Simulation summary

O-site Cl in amorphous In-Zn mixed oxide ([In]:[Zn] = 2:1), mean over sites | HSE06 (relaxed in HSE06) (remark: a learned potential made the glass; not checked against measurements) | reaction energy for filling the oxygen vacancy with ½Cl$_{2}$ (charge state +2 → +1, Fermi level at the CBM, negative if favorable) -1.30 eV
HCOOH* → CHOH* + O* on Rh(111) precovered with 6.0 CO/nm², 1.01 nm² cell | RPBE//rev-vdW-DF2 | forward activation barrier from the adsorbed reactant 1.61 eV | reverse barrier referenced to the products adsorbed separately 0.61 eV | transition-state energy referenced to the vapor-phase reactant 1.40 eV
bare C54-TiSi2(001), surface Ti atom (bonded to 7 Si, and to O of the adsorbate; level with the adsorbate-free surface's top heavy atom; one of 2 alike) beside reacted H2O2 (split into OH (on Ti) and OH (on Si and Ti)), coverage 0.64 per nm² | RPBE ΔSCF on r2SCAN+rVV10 geometries (remark: its lab check passed, but had no case like this; the thin slab distorts; the surface is metastable, as it has a lower form; its calibration, in a metal, may not carry over; other products may be lower) | BE(Ti 2p3/2) relative to the Fermi edge with single-line experimental calibration 454.05 eV
Al adatom on Al-terminated D513 Cu2Al3(0001), ideal cut | DFT (PBEsol) (remark: the same calculation in r2SCAN missed its lab check on pure metals' adatoms; another, rearranged cut of this plane is lower; this ideal face wouldn't be stable in equilibrium) | migration energy 0.88 eV
the reaction H2* + Br* → HBr* + H* on Al-terminated Al3Ti(110) | harmonic transition-state theory on RPBE//rev-vdW-DF2 (remark: DFT didn't follow the whole path) | log10 of the forward rate constant in s⁻¹ at 200 °C, per site at unit coverages -5.0 | log10 of the forward rate constant in s⁻¹ at 300 °C, per site at unit coverages -2.4 | log10 of the forward rate constant in s⁻¹ at 400 °C, per site at unit coverages -0.7 | log10 of the site-normalized backward rate constant in s⁻¹ at unit coverages, 300 °C 10.9
amorphous InGaZnO$_{4}$ generated with a cooling rate of 270 K/ps, O atom (bonded to 2 Ga and 1 Zn; 2.58 Å from the defect) at an O vacancy (charge +2; the missing O was bonded to 2 In, 1 Ga and 1 Zn; nearest metals In at 2.3 Å, Zn at 2.5 Å, In at 3.0 Å, Ga at 3.3 Å and Ga at 3.4 Å) | LAK on r2SCAN geometries (remark: such values missed their lab check; a learned potential made the glass; includes a lasting rearrangement of the glass) | ¹⁷O quadrupolar coupling constant C_Q 5.19 MHz
calcium-doped ZrO$_{2}$ in the polar Pca2_1 phase, Ca on 3.12% of cation sites with compensating V_O on 1.56% of O sites, clamped to the polar phase's (111) plane at -3% biaxial strain, in its own lowest orientation, one quasi-random Zr31CaO63 cell | DFT (PBEsol) (remark: not checked against measurements) | energy difference from the polar Pca2_1 film, E − E$_{film}$(Pca2_1) -0.5 meV per formula unit
clean (0001) facet of Ru, reaction Hf(NMe2)4 → C8H23HfN4* + H* (by C-H scission; Hf(NMe2)4 = tetrakis(dimethylamido)hafnium) at a full inhibitor layer of 1,3-dimethylimidazol-2-ylidene (bound by IMe → C5H7N2* + ½ H2; 3.8 per nm²), less one molecule per cell,, 1.57 nm² cell, gas at 10 Pa | transition-state theory on r2SCAN+rVV10 (remark: not checked against measurements; with estimated vibrations) | Arrhenius activation energy referenced to the adsorbed state at 250 °C 1.09 eV | log10 A (s⁻¹), reaction from the adsorbed state, 250 °C 8.6 | log10 of the forward rate constant from the adsorbed state (s⁻¹) at 250 °C -1.9 | log10 of the rate constant of the reverse reaction in s⁻¹ at 250 °C 2.8 | log10 of the reactive uptake coefficient at 250 °C -11.7